Simulation summary

compound  system  functional  remark  result
amorphous Ga-Zn oxide (Ga:Zn = 5:1)  O atom (bonded to 2 Ga and 1 Zn; 3.97 Å from the defect) at an O vacancy with one H 2.9 Å away (charge -1; as H on metal; the missing O was bonded to 3 Ga; the metals nearest to the vacant site are Ga at 1.6 Å, Ga at 1.6 Å, Ga at 2.1 Å, Ga at 3.4 Å and Ga at 3.4 Å)  HSE06 on r²SCAN geometries  such values missed their lab check; a learned potential made the glass; metals trap two of the electrons  NQCC C_Q for ¹⁷O 4.02 MHz
amorphous Ga-Zn-O with Ga:Zn = 1:1  O atom (bonded to 2 Ga and 2 Zn; 3.05 Å from the defect) at an O vacancy holding two H (charge +2; as one H on metal and a hydroxyl; the missing O was bonded to 2 Ga and 1 Zn; nearest metals Ga at 1.9 Å, Ga at 1.9 Å, Ga at 3.5 Å, Zn at 3.8 Å and Ga at 3.8 Å)  LAK on r²SCAN geometries  such values missed their lab check; a learned potential made the glass; includes a lasting rearrangement of the glass; the sign means little, as η is near 1  NQCC C_Q for ¹⁷O 2.58 MHz
amorphous In-Ga-O with In:Ga = 1:2  O atom (bonded to 2 In and 1 Ga; 3.79 Å from the defect) at an O vacancy (charge +2; the missing O was bonded to 3 In and 1 Ga; nearest metals Ga at 2.3 Å, In at 2.3 Å, In at 2.4 Å, In at 2.7 Å and Ga at 2.9 Å)  LAK on r²SCAN geometries  such values missed their lab check; a learned potential made the glass  NQCC C_Q for ¹⁷O 4.57 MHz
amorphous oxide with a metal composition of In:Ga:Zn = 1:1:2  O atom (bonded to 1 In, 1 Ga and 2 Zn; 2.64 Å from the defect) at an O vacancy holding one H (charge -1; as H on metal; the missing O was bonded to 2 In and 2 Zn; nearest metals Zn at 1.7 Å, Zn at 2.0 Å, In at 2.1 Å, In at 2.1 Å and In at 3.1 Å)  HSE06 on r²SCAN geometries  such values missed their lab check; a learned potential made the glass; it may ionize in a larger cell; metals trap two of the electrons, and in HSE06 such forms are almost never as stable as charge +1  NQCC C_Q for ¹⁷O -3.95 MHz
amorphous In-Zn-O with In:Zn = 1:3  O atom (bonded to 2 In and 2 Zn; 3.19 Å from the defect) at an O vacancy (charge 0; the missing O was bonded to 1 In and 3 Zn; nearest metals Zn at 1.6 Å, Zn at 1.8 Å, Zn at 1.8 Å, In at 2.6 Å and Zn at 3.1 Å)  HSE06 on r²SCAN geometries  such values missed their lab check; a learned potential made the glass  NQCC C_Q for ¹⁷O -2.04 MHz
amorphous In-Ga oxide (In:Ga = 2:1)  O atom (bonded to 2 In and 1 Ga; 3.80 Å from the defect) at interstitial H (charge -1; as H on metal; nearest metals In at 1.7 Å, Ga at 2.6 Å, In at 2.8 Å, In at 3.0 Å and In at 3.4 Å)  HSE06 on r²SCAN geometries  such values missed their lab check; a learned potential made the glass; usually not the lowest form at this charge; includes a lasting rearrangement of the glass  NQCC C_Q for ¹⁷O 2.70 MHz
amorphous In-Zn-O with In:Zn = 5:1  O atom (bonded to 4 In; 3.26 Å from the defect) at an O vacancy (charge 0; the missing O was bonded to 3 In; nearest metals In at 1.6 Å, In at 1.9 Å, In at 2.1 Å, In at 3.6 Å and In at 3.6 Å)  HSE06 on r²SCAN geometries  such values missed their lab check; a learned potential made the glass  NQCC C_Q for ¹⁷O 1.77 MHz
amorphous In-Ga-Zn oxide (In:Ga:Zn = 1:4:1)  O atom (bonded to 3 Ga and 1 Zn; 3.91 Å from the defect) at an O vacancy (charge +2; the missing O was bonded to 1 In and 3 Ga; nearest metals Ga at 2.1 Å, Ga at 2.2 Å, Ga at 2.3 Å, In at 2.5 Å and Ga at 3.1 Å)  LAK on r²SCAN geometries  such values missed their lab check; a learned potential made the glass; includes a lasting rearrangement of the glass  NQCC C_Q for ¹⁷O 2.10 MHz
amorphous In-Ga-Zn oxide (In:Ga:Zn = 1:3:6)  O atom (bonded to 4 Zn; 3.88 Å from the defect) at an O vacancy (charge +2; the missing O was bonded to 1 In, 1 Ga and 2 Zn; nearest metals Ga at 2.2 Å, Zn at 2.2 Å, Zn at 2.3 Å, In at 2.5 Å and Zn at 2.9 Å)  r²SCAN  such values missed their lab check; a learned potential made the glass  NQCC C_Q for ¹⁷O 1.58 MHz; electric-field-gradient (EFG) asymmetry η 0.63
amorphous oxide with a metal composition of In:Ga:Zn = 3:2:1  O atom (bonded to 4 In at 2.05 to 2.39 Å), defect-free, quenched sample 7  r²SCAN with semicore states  such values missed their lab check; a learned potential made the glass  NQCC C_Q for ¹⁷O -2.94 MHz
amorphous oxide with a metal composition of In:Ga:Zn = 2:3:1  O atom (bonded to 1 Ga and 3 Zn; 3.35 Å from the defect) at an O vacancy (charge 0; the missing O was bonded to 2 Ga and 1 Zn; nearest metals Ga at 1.6 Å, Ga at 1.7 Å, Zn at 2.7 Å, Ga at 3.4 Å and Zn at 3.5 Å)  LAK on r²SCAN geometries  such values missed their lab check; a learned potential made the glass; the sign means little, as η is near 1  NQCC C_Q for ¹⁷O -2.30 MHz
amorphous In-Ga oxide (In:Ga = 1:5)  O atom (bonded to 1 In and 2 Ga at 1.84 to 2.10 Å), defect-free, quenched sample 4  r²SCAN with semicore states  such values missed their lab check; a learned potential made the glass  NQCC C_Q for ¹⁷O 4.52 MHz
amorphous oxide with a metal composition of In:Ga:Zn = 3:1:1  O atom (bonded to 2 In and 1 Ga; 2.77 Å from the defect) at interstitial H (charge -1; as H on metal; nearest metals Zn at 1.6 Å, Ga at 1.8 Å, In at 3.1 Å, In at 3.3 Å and In at 3.3 Å)  HSE06 on r²SCAN geometries  such values missed their lab check; a learned potential made the glass; usually not the lowest form at this charge  NQCC C_Q for ¹⁷O 5.01 MHz
amorphous oxide with a metal composition of In:Ga:Zn = 3:1:2  O atom (bonded to 3 In and 1 Zn; 3.52 Å from the defect) at an O vacancy with one H 2.3 Å away (charge -1; as H on metal; the missing O was bonded to 3 In and 1 Ga; the metals nearest to the vacant site are Ga at 1.8 Å, In at 2.1 Å, In at 2.3 Å, In at 2.7 Å and Zn at 3.0 Å)  r²SCAN  such values missed their lab check; a learned potential made the glass; the structure isn't a minimum in HSE06; it may ionize in a larger cell; metals trap two of the electrons, and in HSE06 such forms are almost never as stable as charge +1  NQCC C_Q for ¹⁷O -3.37 MHz; electric-field-gradient (EFG) asymmetry η 0.05
amorphous oxide with a metal composition of In:Ga:Zn = 1:2:1  O atom (bonded to 2 In and 1 Ga; 3.41 Å from the defect) at an O vacancy holding two H (charge +2; as one H on metal and a hydroxyl; the missing O was bonded to 2 In, 1 Ga and 1 Zn; nearest metals Zn at 2.0 Å, In at 2.2 Å, In at 2.3 Å, Ga at 2.5 Å and In at 3.4 Å)  HSE06 on r²SCAN geometries  such values missed their lab check; a learned potential made the glass  NQCC C_Q for ¹⁷O 5.01 MHz
amorphous InGaZnO4 (cooled at 3 K/ps)  O atom (bonded to 3 Ga; 3.29 Å from the defect) at an O vacancy with one H 3.6 Å away (charge -1; as H on metal; the missing O was bonded to 2 In and 1 Zn; the metals nearest to the vacant site are Zn at 1.4 Å, Ga at 1.5 Å, In at 2.4 Å, Zn at 2.9 Å and Zn at 3.5 Å)  r²SCAN  such values missed their lab check; a learned potential made the glass; metals trap two of the electrons, and in HSE06 such forms are almost never as stable as charge +1  NQCC C_Q for ¹⁷O 4.99 MHz; electric-field-gradient (EFG) asymmetry η 0.37
amorphous Ga-Zn-O with Ga:Zn = 2:1  O atom (bonded to 2 Ga and 1 Zn at 1.83 to 1.96 Å) (the higher in coupling of 2 such), defect-free, quenched sample 8  LAK on r²SCAN geometries  such values missed their lab check; a learned potential made the glass  NQCC C_Q for ¹⁷O 5.14 MHz
amorphous In-Ga-Zn oxide (In:Ga:Zn = 4:1:1)  O atom (bonded to 2 In and 1 Zn; 3.99 Å from the defect) at an O vacancy (charge +2; the missing O was bonded to 4 In; nearest metals In at 2.2 Å, In at 2.5 Å, In at 2.5 Å, In at 2.6 Å and In at 3.1 Å)  LAK on r²SCAN geometries  such values missed their lab check; a learned potential made the glass  NQCC C_Q for ¹⁷O 5.32 MHz
amorphous oxide with a metal composition of In:Ga:Zn = 5:1:3  O atom (bonded to 1 In, 1 Ga and 2 Zn at 1.88 to 2.25 Å), defect-free, quenched sample 6  r²SCAN with semicore states  such values missed their lab check; a learned potential made the glass  NQCC C_Q for ¹⁷O -2.71 MHz
amorphous In-Zn-O with In:Zn = 1:5  O atom (bonded to 1 In and 3 Zn; 3.09 Å from the defect) at two interstitial H from a split H2 (charge 0; as one H on metal and a hydroxyl; the metals nearest to either H are Zn at 1.7 Å, Zn at 1.7 Å, Zn at 2.3 Å, Zn at 2.4 Å and Zn at 2.6 Å)  r²SCAN  such values missed their lab check; a learned potential made the glass  NQCC C_Q for ¹⁷O 4.48 MHz; electric-field-gradient (EFG) asymmetry η 0.59
amorphous Ga-Zn-O with Ga:Zn = 1:2  O atom (bonded to 1 Ga and 3 Zn; 3.16 Å from the defect) at an O vacancy (charge +2; the missing O was bonded to 1 Ga and 2 Zn; nearest metals Zn at 2.3 Å, Zn at 2.6 Å, Ga at 2.9 Å, Zn at 3.1 Å and Zn at 3.1 Å)  HSE06 on r²SCAN geometries  such values missed their lab check; a learned potential made the glass  NQCC C_Q for ¹⁷O -3.50 MHz
amorphous Ga2O3  O atom (bonded to 3 Ga; 2.60 Å from the defect) at an O vacancy (charge +2; the missing O was bonded to 3 Ga; nearest metals Ga at 1.7 Å, Ga at 2.0 Å, Ga at 2.8 Å, Ga at 3.3 Å and Ga at 3.3 Å)  r²SCAN  such values missed their lab check; a learned potential made the glass; includes a lasting rearrangement of the glass  NQCC C_Q for ¹⁷O 5.54 MHz; electric-field-gradient (EFG) asymmetry η 0.54
amorphous oxide with a metal composition of In:Ga:Zn = 2:1:3  O atom (bonded to 1 In and 3 Zn; 2.93 Å from the defect) at an O vacancy holding one H (charge -1; as H on metal; the missing O was bonded to 3 In and 1 Zn; nearest metals In at 2.0 Å, Zn at 2.4 Å, In at 2.4 Å, In at 2.5 Å and Zn at 2.9 Å)  r²SCAN  such values missed their lab check; a learned potential made the glass; metals trap two of the electrons, and in HSE06 such forms are almost never as stable as charge +1; includes a lasting rearrangement of the glass  NQCC C_Q for ¹⁷O 2.79 MHz; electric-field-gradient (EFG) asymmetry η 0.75
amorphous oxide with a metal composition of In:Ga:Zn = 2:1:1  O atom (bonded to 1 In, 1 Ga and 2 Zn; 2.84 Å from the defect) at an O vacancy holding one H (charge +1; as H on metal; the missing O was bonded to 3 In and 1 Zn; nearest metals In at 2.0 Å, Zn at 2.0 Å, In at 2.3 Å, In at 2.4 Å and Ga at 3.2 Å)  HSE06 on r²SCAN geometries  such values missed their lab check; a learned potential made the glass  NQCC C_Q for ¹⁷O 4.22 MHz
amorphous Ga-Zn-O with Ga:Zn = 1:5  O atom (bonded to 1 Ga and 2 Zn; to 1 Ga and 3 Zn without the defect; 3.49 Å from the defect) at interstitial H (charge -1; as a hydroxyl; nearest metals Ga at 2.4 Å, Zn at 2.6 Å, Zn at 2.7 Å, Zn at 2.8 Å and Zn at 2.8 Å)  HSE06 on r²SCAN geometries  such values missed their lab check; a learned potential made the glass; metals trap two of the electrons, and in HSE06 such forms are almost never as stable as charge +1; includes a lasting rearrangement of the glass  NQCC C_Q for ¹⁷O 4.81 MHz
amorphous In-Ga oxide (In:Ga = 1:1)  O atom (bonded to 3 In; 3.47 Å from the defect) at an O vacancy with one H 2.4 Å away (charge -1; as H on metal; the missing O was bonded to 1 In and 2 Ga; the metals nearest to the vacant site are Ga at 1.3 Å, In at 1.9 Å, Ga at 2.2 Å, Ga at 3.6 Å and In at 3.6 Å)  LAK on r²SCAN geometries  such values missed their lab check; a learned potential made the glass; metals trap two of the electrons, and in HSE06 such forms are almost never as stable as charge +1  NQCC C_Q for ¹⁷O 4.61 MHz
amorphous In-Zn-O with In:Zn = 1:2  O atom (bonded to 1 In and 3 Zn; 3.63 Å from the defect) at an O vacancy (charge 0; the missing O was bonded to 1 In and 3 Zn; nearest metals Zn at 1.7 Å, Zn at 1.8 Å, In at 2.2 Å, Zn at 2.7 Å and In at 3.0 Å)  HSE06 on r²SCAN geometries  such values missed their lab check; a learned potential made the glass; it may ionize in a larger cell; includes a lasting rearrangement of the glass  NQCC C_Q for ¹⁷O 2.21 MHz
amorphous In-Zn-O with In:Zn = 2:1  O atom (bonded to 3 In; 3.09 Å from the defect) at an O vacancy holding one H (charge -1; as H on metal; the missing O was bonded to 3 In; nearest metals In at 1.8 Å, In at 2.0 Å, In at 3.0 Å, In at 3.5 Å and Zn at 3.5 Å)  r²SCAN  such values missed their lab check; a learned potential made the glass; it may ionize in a larger cell; metals trap two of the electrons, and in HSE06 such forms are almost never as stable as charge +1; includes a lasting rearrangement of the glass  NQCC C_Q for ¹⁷O 5.54 MHz; electric-field-gradient (EFG) asymmetry η 0.17
amorphous oxide with a metal composition of In:Ga:Zn = 1:1:4  O atom (bonded to 2 In and 2 Zn; 2.76 Å from the defect) (the lower in coupling of 2 such) at an O vacancy holding two H (charge 0; as two H on metals; the missing O was bonded to 2 In and 2 Zn; nearest metals In at 2.0 Å, Zn at 2.1 Å, Zn at 2.2 Å, In at 2.9 Å and Ga at 3.1 Å)  r²SCAN  such values missed their lab check; a learned potential made the glass  NQCC C_Q for ¹⁷O 1.98 MHz; electric-field-gradient (EFG) asymmetry η 0.56
amorphous oxide with a metal composition of In:Ga:Zn = 1:3:2  O atom (bonded to 1 Ga and 3 Zn; 2.69 Å from the defect) at interstitial H (charge -1; as a hydroxyl; nearest metals Ga at 2.5 Å, Zn at 2.5 Å, Zn at 2.6 Å, Ga at 2.7 Å and In at 2.9 Å)  HSE06 on r²SCAN geometries  such values missed their lab check; a learned potential made the glass; metals trap two of the electrons, and in HSE06 such forms are almost never as stable as charge +1; includes a lasting rearrangement of the glass  NQCC C_Q for ¹⁷O 3.05 MHz
amorphous oxide with a metal composition of In:Ga:Zn = 10:1:1  O atom (bonded to 4 In; 3.25 Å from the defect) at an O vacancy with one H 3.1 Å away (charge -1; as H on metal; the missing O was bonded to 4 In; the metals nearest to the vacant site are In at 1.7 Å, In at 1.9 Å, In at 2.2 Å, In at 3.1 Å and In at 3.7 Å)  r²SCAN  such values missed their lab check; a learned potential made the glass; it may ionize in a larger cell; metals trap two of the electrons, and in HSE06 such forms are almost never as stable as charge +1  NQCC C_Q for ¹⁷O -1.95 MHz; electric-field-gradient (EFG) asymmetry η 0.85
amorphous oxide with a metal composition of In:Ga:Zn = 5:1:6  O atom (bonded to 2 In and 1 Zn; 3.64 Å from the defect) at an O vacancy (charge 0; the missing O was bonded to 3 In and 1 Zn; nearest metals Zn at 1.6 Å, In at 2.1 Å, In at 2.3 Å, In at 2.8 Å and In at 2.9 Å)  LAK on r²SCAN geometries  such values missed their lab check; a learned potential made the glass  NQCC C_Q for ¹⁷O 4.03 MHz